DFT results

According to r²SCAN molecular dynamics, the recoil ejection of MgF from the surface of initially bare MgO(100) surface with O replaced by 2 F (11.4 per nm²) (whole MgF group kicked away from the surface along its normal, ligands shared with neighbours included, 4 Mg-F and 1 F-Mg surface bonds, Mg 0.45 Å below the topmost atom, 1.41 nm² slab cell at 0 K, single trajectory, 13.8 eV recoil) has a Δz(MgF, t = 6.96 fs) of 0.540 Å, a Δz(MgF, t = 14.26 fs) of 1.07 Å, a Δz(MgF, t = 20.67 fs) of 1.51 Å, a Δz(MgF, t = 28.68 fs) of 2.01 Å, a Δz(MgF, t = 38.25 fs) of 2.53 Å and a Δz(MgF, t = 49.17 fs) of 3.06 Å.
According to r²SCAN+rVV10//rev-vdW-DF2, Br loss from SiBr$_2$N(CH$_3$)$_2$* to give SiBrN(CH$_3$)$_2$* and Br* on the Si-terminated (210) facet of HfSi (axis convention b < c < a) (remark: not checked against measurements; a bond is so stretched that an adsorbate may be little more than its pieces) has a reaction energy at infinite separation of the adsorbed species of -0.89 eV.
At the r²SCAN+rVV10 level, a zero-bias MIM junction of FE ZrO$_2$(111) (Pca2_1) with Ru(0001) on both sides (6 cation planes thick, hcp Ru strained to fit the film, abrupt single-domain model, polarization counted from cubic fluorite, with 1/2 O added for each outermost cation at its top interface, polarized toward the top interface, planes counted from the interface that the polarization points away from) (remark: not checked against measurements) shows a N(E$_F$) in cation plane 1 of 0.077 per eV per cation, a N(E$_F$) in cation plane 2 of 0.0041 per eV per cation, a N(E$_F$) in cation plane 3 of 0.00020 per eV per cation, a N(E$_F$) in cation plane 4 of 5.5e-05 per eV per cation, a N(E$_F$) in cation plane 5 of 0.0010 per eV per cation and a N(E$_F$) in cation plane 6 of 0.027 per eV per cation.
At the HSE06 at r²SCAN's lattice level, Li on Al's site next to interstitial H in wurtzite AlN in P63mc (charge +1, Cs symmetry, local vibrational mode: the only one, mainly a stretch of N-H) (remark: the ground state's spin is unsure) shows a harmonic frequency of 3473 1/cm.
At the r2SCAN meta-GGA level, an O atom (bonded to 3 In; 1.60 Å from the defect) at interstitial H (charge -1; as a hydroxyl; nearest metals Zn at 2.3 Å, In at 2.4 Å, In at 2.5 Å, In at 3.0 Å and In at 3.2 Å) in amorphous In-Ga-Zn-O (In:Ga:Zn = 3:1:1) (remark: such values missed their lab check; a learned potential made the glass; it may ionize in a larger cell; metals trap two of the electrons, and in HSE06 such forms are almost never as stable as charge +1) shows a ¹⁷O quadrupole coupling C_Q (eQV_zz/h) of 4.46 MHz and a η (EFG) of 0.74.
According to r2SCAN meta-GGA, the recoil ejection of H from the surface of dimerized Si(100) (2×1) precovered with one H per dimer atom and loaded with an additional 3.4 HCl per nm² (1.18 nm² slab at 0 K, H launched along the outward normal from 2.10 Å below the top atom, 1 bond to substrate Si) (remark: Bader's method divides the host's own bonds unreliably) has a mean Bader charge on the bonded Si neighbors before the kick of 0.64 e.
At the RPBE//rev-vdW-DF2 level, the reaction Sc(N(CH3)2)3* → Sc(N(CH3)2)2* + N(CH3)2* on Al/Sc-terminated Al3Sc(111) precovered with 5.4 C2H5 per nm² (cell cross-section 2.03 nm^2) (remark: the layer rearranges into a higher form than its reference, and a lower one may exist; it binds differently on the clean surface) shows a change in apparent activation energy relative to the clean surface, both measured from the gas phase of 3.42 eV.
According to PBE0-D3(BJ)/SMD//B3LYP-D4, the aqueous cleavage of the Sn-O bond of Sn(OH)3-OSn(OH)3 (a cluster model of SnO2) by H2O2 (keeping its O-O bond) (3 further explicit waters, etchant at 1 mol/L, a path on which the metal first binds the new group) (remark: this method missed its lab check; no saddle was found, so a constrained structure stands in for it; includes the metal's uptake of water; the metal may hold too few waters; forms with a further bridge, which can be much lower, were left out) has a Gibbs free energy of the first transition state (Sn-O bond formation) relative to the separated reactants at 25 °C of -43.0 kJ/mol.
According to HSE06 hybrid DFT, an In-for-Hf substitution (InHf) in ferroelectric orthorhombic HfO$_2$ (charge 0, spin 1/2, about C1 symmetry, nucleus: O with 3 Hf at 2.10 to 2.22 Å and 1 O at 2.32 Å, 2.32 Å from the atom with the most spin) (remark: a lower, rearranged state exists; the electron may be partly the host's own) has a N$_p$↑ − N$_p$↓ in the atom's PAW sphere of 0.346 electrons.
According to r²SCAN+rVV10, BF$_3$/chlorinated rutile-TiO$_2$(110) (Cl_t 2.6 nm⁻², Cl_br 2.6 nm⁻²) (intact molecule, surface coverage 0.87 nm^-2) (remark: not checked against measurements; depends on the slab's thickness) has a ΔE$_{ads}$ (negative means binding) of -0.89 eV.
At the GGA-PBEsol level, Mg segregant at the O-terminated Rh(111)/SiO$_2$(0001) coincidence interface (SiO$_2$ as α-quartz) (A = 0.81 nm² per solute, coincidence lattice of 13:4 surface meshes, azimuthal rotation 13.9°, SiO$_2$ strained by -1.5% and -1.5%) (remark: the same calculation in r2SCAN missed its lab check; an idealized interface, with no sites tried inside the SiO2; a lower, rearranged form isn't counted; the fracture surfaces are metastable; the bare oxygen-rich face may have a lower form) shows a free-surface minus interface segregation energy per solute atom (Rice-Wang, negative = embrittling), with the solute on the Rh fracture surface of 1.56 eV.
At the ωB97X-D3(BJ) level, the gas-phase abstraction Co(EtCp)2 + CH3 → Co(cyclo[C(CH2CH2)CHCHCHCH])(EtCp) + CH4 (remark: a species has a lower, rearranged form) shows a q_Co (Hirshfeld, product 1) of 0.11 e.
According to transition-state theory on rev-vdW-DF2//r²SCAN+rVV10, the etch step (*Ge)2(*GeH)Ge(OH) + HF(g) → (*Ge)2(*GeH)GeF + H2O(g) (HF replacing OH) on Ge(100)-(2×1) surface with one OH and one H per dimer (all OH on the same side of the dimer row) (Ge site (starting bonds O 1.80, Ge 2.44, Ge 2.45, Ge 2.52 Å) whose 1.80 Å bond is broken, cell area 1.28 nm²) (remark: r2SCAN+rVV10 missed its lab check on barriers) has a log10 of the reaction rate per free site in s⁻¹ from the gas phase at 1 Torr and 250 °C of 4.4, a log10 of the reaction rate per free site in s⁻¹ from the gas phase at 1 Torr and 600 °C of 3.4, a log base 10 of the per-second reaction rate constant of the adsorbed species at 25 °C of 3.8, a log base 10 of the per-second reaction rate constant of the adsorbed species at 250 °C of 7.3 and a log base 10 of the per-second reaction rate constant of the adsorbed species at 600 °C of 9.2.
At the DD-r²SCAN level, a Ni-for-Y substitution (NiY) in cubic Y$_2$O$_3$ in #206 (Y site type: 6 × O at mean 2.28 Å, spin polarization 1 μB at q = -2 and 0 μB at q = -3, metastable minimum used for q = -3) (remark: it has rearranged away from the named sites; the host itself traps this carrier about as well) shows a transition level ε(3-/2-) measured from the VBM of 6.63 eV and a transition level ε(3-/2-) measured down from the CBM of 0.19 eV.
According to DD-PBE0 on HSE06 geometries, a Si–C defect pair (Si$_{\mathrm{C}}$–C$_{\mathrm{i}}$) in diamond (C) (charge +1, spin 1/2, about Cs symmetry, nucleus: C with 4 C at 1.51 to 1.55 Å, 2.3 Å from the atom with the most spin, mean of 2 alike) has an isotropic ¹³C hyperfine coupling constant of 30.4 MHz, an axial component b of the carbon-13 hyperfine tensor (A∥ = a + 2b) of 4.51 MHz and a spin-up minus spin-down electron count in the atom's Voronoi cell of 0.034 electrons.
At the r2SCAN meta-GGA level, F on O's site next to F on O's site in α-quartz GeO2 in P3121 (in its lowest form at each charge) (remark: the pair may not be bound; not checked against measurements) shows a lowest principal value of the defect elastic dipole, q = -2, Fermi energy at the valence-band maximum (expansion positive) of -7.2 eV, a second-largest principal value of the elastic dipole tensor P$_{ij}$ at q = -2 with the Fermi level at the valence band edge (positive sign for expansion) of 2.0 eV and a largest principal elastic dipole component, q = -2, Fermi level referenced to and set at the VBM (positive sign for lattice dilation) of 3.0 eV.
At the r²SCAN on HSE06 geometries level, a Ga–Nb defect pair (GaZr–NbZr) in monoclinic ZrO$_2$ (charge -1, spin 1/2, about C1 symmetry, nucleus: Nb with 7 O at 1.99 to 2.28 Å, part of the defect and with the most spin) (remark: transition-metal guests' couplings missed their lab check; the orbital term is left out, and may be large; in a test radical the isotropic part was over 25% off the all-electron value) shows an axial part (A∥ − A$_{iso}$)/2 of the niobium-93 hyperfine tensor of 96.0 MHz.
According to r²SCAN on HSE06 geometries, a Cl–N defect pair (Cl$_{\mathrm{C}}$–N$_{\mathrm{i}}$) in 4H-SiC (4H polytype, charge -1, spin 1/2, on the hexagonal site of C, about Cs symmetry, nucleus: Si with 4 C at 1.84 to 1.90 Å and 1 Si at 2.51 Å, 2.51 Å from the atom with the most spin, mean of 2 alike) has a spin-up minus spin-down electron count in the atom's Voronoi cell of 0.042 electrons.
At the HSE06 hybrid DFT level, the oxygen interstitial (O_i) in the vicinity of the SiO$_2$–4H-SiC(11-20) interface (1.7 Å into the 4H-SiC from interface 2, bonded to 3 Si at charge +2, bonded to 1 C + 1 Si at charge -2) (remark: one site in one model) shows a net spin magnetic moment in charge state -2 of 0.00 μB, a length of the shortest bond formed by the O atom, with C, charge state -2 of 1.429 Å and an IAO charge on the oxygen atom (q = -2) of -0.66 e.
According to RPBE on r²SCAN+rVV10 geometries, the RhAl(110)/wz-ZnO(0001)/RhAl(110) stack in short circuit (idealized single-domain stack with sharp interfaces, film of 8 cation planes, its in-plane lattice imposed on RhAl (CsCl prototype)) (remark: the same calculation in HSE06 missed its lab check; the electrode is strained by up to 6.0%; carriers spilled into the film in r2SCAN+rVV10, so barriers and fields reflect a pinned band edge, not the interface) has a Schottky barrier for electrons Φ$_{Bn}$ (P away from the contact) of -1.01 eV, an electron injection barrier at the electrode to which the polarization points of 0.08 eV, a hole barrier height for polarization directed away from the interface of 1.92 eV and a depth of the valence-band maximum below the electrode Fermi level (P toward the interface) of 0.83 eV.
At the r²SCAN ΔSCF on r²SCAN+rVV10 geometries level, a C atom (bonded to 3 H and N; one of 8 alike) of intact adsorbed Zr(NMe2)4 on bare GaAs(110) (coverage 0.74 per nm²) (remark: its lab check passed, but had no case like this) shows a C 1s binding energy (referenced to the vacuum level of the adsorbate-free surface, calibrated to one measured line) of 291.08 eV.
According to HSE06 on r²SCAN+rVV10 geometries, Ca and Nb co-doped wurtzite GaN (8.33% and 4.17% of cation sites, respectively) (zero stress, single Ga$_{42}$Ca$_4$Nb$_2$N$_{48}$ SQS, lowest-energy unconstrained switching path found, 48 f.u. reversed) (remark: not checked against measurements) has a polarization switching barrier of 89.7 meV per formula unit.
According to HSE06 on r²SCAN geometries, an In atom (with a share of the trapped electrons; neighbours O at 2.23, 2.33, 2.41 and 2.53 Å; nearest metal Ga at 3.05 Å; 3.9 Å from the defect) at interstitial H (charge -1; as a hydroxyl; nearest metals Ga at 2.3 Å, Ga at 2.5 Å, Ga at 2.5 Å, Ga at 2.6 Å and Ga at 2.7 Å) in amorphous In-Ga-Zn-O (In:Ga:Zn = 1:4:1) (remark: such values missed their lab check, which had only other elements; a learned potential made the glass; it may ionize in a larger cell; metals trap two of the electrons, and in HSE06 such forms are almost never as stable as charge +1) has a ¹¹⁵In C_Q of -237 MHz and a η (EFG) of 0.29.
According to r2SCAN meta-GGA, interstitial Zr in amorphous Ta$_{75}$Si$_{25}$ (atom relaxed after insertion at the largest voids, unweighted mean over sites) (remark: a learned potential made the glass) has a QTAIM charge of Zr at the saddle point of the hop with the smallest migration barrier of 0.92 e, a Bader volume of Zr at the saddle point of the lowest-barrier hop of 15.0 Å3, a local moment on the Zr atom at the top of the lowest migration barrier of 0 μB and a closest-atom distance from Zr at the transition state of the lowest-barrier diffusion hop of 2.60 Å.